Computed values

Within DD-PBE0 on HSE06 geometries, the aluminum-zinc pair (Al$_{Ga}$–Zn$_{Ga}$) in wurtzite gallium nitride (charge 0, spin 1/2, about C1 symmetry, nucleus: Zn with 4 N at 1.98 to 2.24 Å, part of the defect, 2.24 Å from the atom with the most spin) (remark: the isotropic part lacks core polarization) is found to have a ⁶⁷Zn isotropic hyperfine interaction A$_{iso}$ of -43.0 MHz and a ⁶⁷Zn dipolar hyperfine coupling T (A∥ = a$_{iso}$ + 2T) of 6.84 MHz.

Within RPBE ΔSCF on r²SCAN+rVV10 geometries, an N atom (in C6H18N3Ti; bonded to 2 C and Ti) of the adsorbed product of the step Ti(NMe2)4 → Ti(NMe2)3* + NMe2* on Pt(111) (clean surface) (0.94 nm⁻² coverage) (remark: its lab check passed, but had no case like this; the program warned about the relaxation's electronic state; the product may have lower forms) is found to have a BE(N 1s) relative to the Fermi edge with single-line experimental calibration of 397.76 eV.

hydroxylated monoclinic ZrO2(001), with 7.5 bridging OH per nm², after adsorbing 7.5 HF per nm² (1.07 nm² cell) was studied in r²SCAN+rVV10 (remark: a rebuilt layer, which a real surface needn't reach; from a provisional projection), where its baseline mean ICOHP per surviving Zr–O back bond, prior to modification, surface Zr that goes on to bond 1 added F equals -4.14 eV and its mean ICOHP per intact Zr–O back bond in the modified surface, surface Zr carrying 1 added F equals -3.82 eV.

Within HSE, the carbon-silicon pair (C$_{B}$–Si$_{B}$) in c-boron nitride (ground-state configuration in each charge state) (remark: the pair may not be bound; not checked against measurements) is found to have a defect relaxation volume in charge state +2 at E$_{F}$ = E$_{VBM}$ of 5.9 Å^3, a charge-state +2 relaxation volume, Fermi level pinned to the conduction band edge of 7.0 Å^3, a minimum dE_f/dε over defect orientations for biaxial tensile strain in the (001) plane, q = +2, E$_{F}$ at the VBM of -244 meV/%, a max. slope of formation energy vs. (001) biaxial tensile strain across orientational variants of the defect, q = +2, E$_{F}$ = VBM of -228 meV/%, a strain sensitivity of the defect formation energy under [110] uniaxial tensile stress, signed minimum over orientations (q = +2, Fermi level at VBM) of -127 meV/% and a formation energy change per unit tensile strain under [110] uniaxial stress, highest value over orientations, q = +2, E$_{F}$ at the valence band maximum of -111 meV/%.

Within r²SCAN+rVV10, the band of the bend of OH bonded to Si (mixed with the motion of the slab's own bonds; one mode per cell) at the reacting site after the step O-SiMe3* + SiH2Cl2 → O-SiH2Cl* + SiMe3Cl (earlier: SiMe3(NMe2) binds at O-H and loses NMe2 as HNMe2) on α-cristobalite SiO2(101) with 4.9 single silanols per nm² (1.6 nm² cell) (remark: the product may have lower forms; less sure, as it couples to atoms that were held) is found to have a proportion of the band due to the named motion of 67 %.

A Ga atom (bonded to 4 O; 3.22 Å from the defect) at an O vacancy with one H 2.4 Å away (charge -1; as H on metal; the missing O was bonded to 4 Zn; the metals nearest to the vacant site are Zn at 1.6 Å, Zn at 1.6 Å, Zn at 1.8 Å, Zn at 2.3 Å and Zn at 3.2 Å) in a-Ga-Zn-O (cation ratio Ga:Zn = 1:5) was studied in LAK on r²SCAN geometries (remark: such values missed their lab check; a learned potential made the glass; the structure isn't a minimum in HSE06; it may ionize in a larger cell; metals trap two of the electrons, and in HSE06 such forms are almost never as stable as charge +1), where its ⁷¹Ga C_Q equals -14.6 MHz.

Within r²SCAN, the lithium-vacancy pair (Li$_{Zn}$–Va$_{Se}$) in cubic zinc selenide (charge -1, atom: Se with 3 Zn at 2.41 Å and 1 Li at 2.47 Å, 2.5 Å from the defect) (remark: the vacancy's electrons may be shared out unevenly) is found to have a QTAIM atomic charge of Se in the ground state of -0.92 e and a Bader charge difference Δq of Se (defective minus pristine crystal) of -0.12 e.

A palladium-on-tin substitution (Pd$_{Sn}$) in rutile tin dioxide (space group P4$_{2}$/mnm) (charge +1, spin 1/2, about C2v symmetry, nucleus: Sn with 6 O at 2.02 to 2.27 Å, 2.27 Å from the atom with the most spin, mean of 2 alike) was studied in r²SCAN on HSE06 geometries (remark: the isotropic part lacks core polarization), where its isotropic ¹¹⁹Sn hyperfine coupling constant A$_{iso}$ equals 70.0 MHz and its anisotropic ¹¹⁹Sn hyperfine coupling constant b (A∥ = a + 2b) equals 3.35 MHz.

Within r²SCAN, the (10-10) facet of SnAu (space group P6$_{3}$/mmc) (NiAs-type structure, 18.9 Å slab, cut between atomic planes 1.26 Å apart, with Sn outermost on both sides, reconstructed in a cell of 4.36 × 11.21 Å, for the Au atom 1.41 Å below the outermost atom) is found to have a QTAIM atomic charge of -0.64 e and a nearest Au–Sn separation of 2.772 Å.

the NH$_{3}$-aided aqueous reaction of water with the SiGe model cluster Ge(OH)$_{3}$-SiH$_{3}$ that breaks the Ge–Si bond (with 3 extra explicit water molecules and 1 M etchant, via an associative route) was studied in PBE0-D3(BJ)/SMD//B3LYP-D4 (remark: this method missed its lab check), where its reactant-complex free energy at 25 °C, referenced to the free reactants equals 15.3 kJ mol⁻¹, its ΔG at 25 °C from the separated reactants to the first transition state (Ge–O bond formation with hydrogen transfer) equals 38.9 kJ mol⁻¹, its G$_{rel}$ of the 1st intermediate (adduct, T = 25 °C, referenced to separated reactants) equals 39.1 kJ mol⁻¹, its G$_{rel}$(TS2) at 25 °C (Ge–Si bond rupture, isolated reactants = 0) equals 114.8 kJ mol⁻¹, its Gibbs free energy of the second intermediate (bond cleaved, new group on the central atom) relative to the separated reactants at 25 °C equals 105.5 kJ mol⁻¹ and its free energy of the H-transfer transition state TS3 relative to the isolated reactants at 25 °C equals 107.8 kJ mol⁻¹.

The boron-sodium pair (B$_{Mg}$–Na$_{Mg}$) in B1 magnesium oxide (charge 0, atom: B with 3 O at 1.40 to 1.43 Å, 2 Mg at 2.43 to 2.44 Å and 1 Na at 2.44 Å, part of the defect) was studied in HSE06 ΔSCF on r²SCAN geometries (remark: such values missed their lab check, which had only other elements), where its B 1s core-level shift with respect to B_Mg in the +1 charge state equals -0.66 eV.

The carbon-titanium pair (C$_{Si}$–Ti$_{Si}$) in beta-silicon nitride (total magnetic moment 0 μB for q = -2 and 1 μB for q = -3, metastable configuration at q = -3) was studied in HSE (remark: the spin is unsure), where its charge-state transition level (3-/2-) referenced to the VBM equals 5.01 eV and its charge-state transition level (3-/2-) under the CBM equals 0.76 eV.

The reaction Se-Se + HCl → Se-Cl + H-Se of one molecule with one Se-Se bond in amorphous-phase GeSe$_{2}$ (at one 2.44 Å bond picked as typical, with the attacked Se bonded to 1 Ge and 1 Se, and the leaving Se to 1 Ge and 1 Se at an angle of 93° to the bond) was studied in transition-state theory on r²SCAN+rVV10 (remark: not checked against measurements; a learned potential made the glass; other bonds change too; may be several orders of magnitude too high; the gap nearly closes, so one determinant may be unreliable; no tunnelling or back reaction), where its log10 of the first-order rate constant in s⁻¹ at 25 °C for a molecule adjacent to the bond equals -22.6 and its log₁₀ k$_{eff}$ (effective rate per bond in s⁻¹, equilibrium with 1 bar gas, 25 °C) equals -22.7.

Within ωB97M-V/SMD//B3LYP-D4, the NH$_{3}$-aided aqueous reaction of water with the SiO$_{2}$ model cluster Si(OSiH$_{3}$)$_{3}$-OH that breaks the Si–O bond (with 3 extra explicit water molecules and 1 M etchant, via an associative route) (remark: this method missed its lab check) is found to have a reactant-complex free energy at 25 °C, referenced to the free reactants of 9.6 kJ mol⁻¹, an activation free energy from the separated reactants to the first transition state (Si–O bond formation) at 25 °C of 58.3 kJ mol⁻¹, a G$_{rel}$ of the 1st intermediate (adduct, T = 25 °C, referenced to separated reactants) of 47.3 kJ mol⁻¹, a free energy of intermediate 2 (an adduct) with respect to the isolated reactants at 25 °C of 33.9 kJ mol⁻¹, a free energy of the H-transfer transition state TS3 relative to the isolated reactants at 25 °C of 56.0 kJ mol⁻¹ and a ΔG$_{TS4}$ relative to the sum of the isolated reactants (Si-O scission, T = 25 °C) of 56.7 kJ mol⁻¹.

a missing oxygen atom near the interface of o-HfO$_{2}$(100) on a-Al$_{2}$O$_{3}$ (2.1 Å into the orthorhombic HfO2 from interface 2, at a site bonded to 3 Hf, Fermi level at the VBM of orthorhombic HfO2, against O2 molecules) was studied in HSE (remark: one site in one model; not checked against measurements), where its formation energy of the defect with charge q = +2 equals -1.29 eV, its formation energy of the defect with charge q = +1 equals 2.35 eV, its formation energy of the defect with charge q = 0 equals 6.29 eV, its formation energy of the defect with charge q = -1 equals 11.68 eV and its formation energy of the defect with charge q = -2 equals 16.81 eV.

Within r²SCAN with HSE06 band edges, a strontium-on-tantalum substitution (Sr$_{Ta}$) in ferroelectric lithium tantalate (at the chemical-potential limit giving the lowest formation energy, Δμ(Sr) = -6.01 eV, Δμ(Ta) = -8.51 eV (elemental references)) (remark: not converged with the cell's size; not checked against measurements) is found to have a formation energy in the -3 charge state with the Fermi level at the valence band maximum of 11.57 eV and a midgap formation energy of 3.42 eV.